First-principles data

| compound | space group | system | theory | remark | result | observed |
|---|---|---|---|---|---|---|
| TaSi3C2Ge2 | No. 6 | - | r2SCAN meta-GGA | - | mass density 5.781 g cm⁻³; mean NN distance 2.052 Å; lattice constant a 5.134 Å; b-axis lattice constant 3.270 Å; cell parameter along the c axis 7.448 Å; ∠(a, c) of the conventional cell 93.47 deg | - |
| ScAlN2 | No. 156 | under 4 GPa | SevenNet-0 (machine-learned potential) | - | cell volume per atom 12.2 Å³ per atom | - |
| trigonal Se | No. 154 | uniaxially strained by -2% along [0001] | PBE+D3(BJ) | - | hole effective mass mh* harmonically averaged over directions 0.239 m_0; energy difference ΔE with respect to the unstrained lattice 1.948 meV atom⁻¹; uniaxial stress (+ tensile, − compressive) -1.326 GPa | unstrained Se (trigonal, P3121): hole mass 1.4 m_e (density-of-states) |
| cristobalite-type BPO4 | I-4 | - | r2SCAN meta-GGA | doubtful | minimum first-shell coordination distance d_min of P 1.527 Å; maximum first-shell P–neighbour separation r_max 1.527 Å | - |
| Li2BiNbO6 | No. 148 | -1% equibiaxial strain in (0001) | DFT (PBE) | - | cell volume per atom 11.4 Å³ per atom | - |
| AgLiTa2O6 | Cmmm | at 6 GPa | DFT (PBE) | - | hole effective mass mh* harmonically averaged over directions 0.830 m_0 | - |
| PtTe2 | Pa-3 | - | r2SCAN meta-GGA | doubtful | arithmetic mean of the Voigt and Reuss shear moduli 33.24 GPa; E_Hill 89.61 GPa; single-crystal elastic constant C11 141.6 GPa; single-crystal elastic constant C12 76.57 GPa; single-crystal elastic constant C44 33.73 GPa; Poisson's ratio (Voigt–Reuss–Hill average) 0.348 | - |
| RuIr3O8 | No. 12 | - | PET-MAD-S 1.6 (machine-learned potential) | - | cell volume per atom 10.6 Å³ per atom | - |
| SnSF2 | P4/mmm | - | r2SCAN meta-GGA | - | bulk elastic modulus 69 GPa | - |
| Pb2HfTiO6 | No. 225 | - | r2SCAN meta-GGA | - | formation energy per atom -2.70 eV atom⁻¹ | - |
| HFeO2 | No. 31 | - | DFT (PBEsol) | - | electronic DOS in a window of about ±0.2 eV centered on the Fermi energy 0.459 states/eV per atom; near-EF spin polarization -99.67 %; maximum local spin moment 0.916 Bohr magnetons | HFeO2 (α (goethite), Pnma): ordered moment 4 μB (for Fe) |
| SiGeN2O | P21 | +1% biaxial strain in the (100) plane | DFT (PBEsol) | - | lattice constant a 5.353 Å; b-axis lattice constant 5.037 Å; cell parameter along the c axis 5.444 Å; mass density 3.672 g cm⁻³; mean NN distance 1.702 Å; minimum first-shell coordination distance d_min of N 1.735 Å | - |
| ZrTi2PtSi4 | No. 6 | -1.5% equibiaxial strain in (001) | DFT (PBEsol) | - | computed bandgap 0.00 eV | - |
| CdSiN2 | No. 156 | under 10 GPa | DFT (PBEsol) | - | computed bandgap 0.00 eV | - |
| PdPtNi2 | No. 99 | - | DFT (PBEsol) | - | net magnetic moment μ 0.49 Bohr magnetons per atom | - |
| YScTa2O8 | P2 | +0.75% uniaxial strain along [100] | MACE-MPA-0 (machine-learned potential) | - | energy difference ΔE with respect to the unstrained lattice 0.333 meV atom⁻¹; uniaxial stress (+ tensile, − compressive) 1.159 GPa | - |
| Ga2SeS | No. 186 | - | PBE+D3(BJ) | - | frequency of the lowest Γ-point optical mode (negative values denote imaginary frequencies) 23.85 cm⁻¹ | - |
| PdAgCoIn | No. 156 | - | PET-OMat-S (machine-learned potential) | - | frequency of the lowest Γ-point optical mode (negative values denote imaginary frequencies) 65.74 cm⁻¹ | - |
| Al5InN6 | No. 123 | - | BLYP | - | average electron effective mass 0.47 m_0 | - |
| PbCl2 | - | two-dimensional (2D) nanosheet, ε = +1% along the shortest lattice translation, zero transverse strain | RPBE | - | electron affinity 4.19 eV | - |
| HfVCo2Si2 | No. 26 | - | SevenNet-0 (machine-learned potential) | - | bulk elastic modulus 208 GPa | - |
| Mg2Zn2S3Te | P3m1 | - | PET-OMat-S (machine-learned potential) | - | single-crystal elastic constant C44 17.88 GPa; Poisson's ratio (Voigt–Reuss–Hill average) 0.315; longitudinal sound velocity vl (polycrystalline) 4.776 km s⁻¹; shear sound speed (polycrystalline) 2.482 km s⁻¹; elastic Debye temperature θD 286.8 K | - |
| cubic SbNa3 | No. 225 | - | PBE+D3(BJ) | - | hole effective mass mh* harmonically averaged over directions 0.180 m_0 | - |
| HfZr3O8 | No. 25 | - | r2SCAN+D3(BJ) | - | total energy with respect to the Immm-ordered phase 0.021 meV atom⁻¹ | - |
| cubic perovskite LaAlO3 | - | - | CHGNet 0.3.0 (machine-learned potential) | - | frequency of the lowest Γ-point optical mode (negative values denote imaginary frequencies) 90.01 cm⁻¹ | - |
| ZrSnGe3SiN8 | Pm | - | PET-OMat-S (machine-learned potential) | - | frequency of the lowest Γ-point optical mode (negative values denote imaginary frequencies) -41.80 cm⁻¹ | - |
| wurtzite AlSb | - | initial space group Cmc21 | SevenNet-0 (machine-learned potential) | - | total energy with respect to the NaCl-type structure -174.3 meV atom⁻¹ | - |
| HfPtSi2 | No. 26 | -2.4% equibiaxial strain in (010) | r2SCAN meta-GGA | - | lattice constant a 3.197 Å; b-axis lattice constant 6.848 Å; cell parameter along the c axis 5.892 Å; mass density 11.06 g cm⁻³; mean NN distance 2.529 Å; minimum first-shell coordination distance d_min of Pt 2.443 Å | - |
| LaIr2Si2 | P4/nmm | +2% uniaxial strain along [001] | DFT (PBE) | doubtful | electronic DOS in a window of about ±0.2 eV centered on the Fermi energy 0.623 states/eV per atom | - |
| Al2TeSe | No. 160 | - | PBE+D3(BJ) | - | bulk elastic modulus 28 GPa | - |
| ZnSc2PbO6 | No. 187 | - | SevenNet-l3i5 (machine-learned potential) | without LO-TO splitting | highest phonon wavenumber at q = 0 (without LO–TO splitting) 636 cm⁻¹ | - |
| CoNiGeSi | No. 26 | uniaxially strained by -1% along [001] | PET-MAD-S 1.6 (machine-learned potential) | - | cell volume per atom 12.3 Å³ per atom | - |